First-principles data

PBEsol predicts that tetragonal CaSr3S4 (P4/mmm, no. 123) has an average volume per atom of 25.7 A^3/atom.